Simulation summary

Zn<sub>4</sub>BeTe<sub>5</sub> (space group I-4, #82)
functional: GGA-PBEsol
elastic Debye temperature: 241.0 K

ordered SnS<sub>1.5</sub>Se<sub>0.5</sub> (space group Cm, #8)
functional: MACE-MPA-0+D3(BJ) (machine-learned potential)
volume: 23.0 Å³ per atom

Ni<sub>2</sub>Pt<sub>3</sub>CoSi<sub>3</sub> (space group Imm2, #44)
functional: HSE
calculated band gap: 0.00 eV

W<sub>2</sub>C (tungsten semicarbide) (space group P-31m, #162), +1.6% axial strain in the [0001] direction
functional: r²SCAN
volume: 12.6 Å³ per atom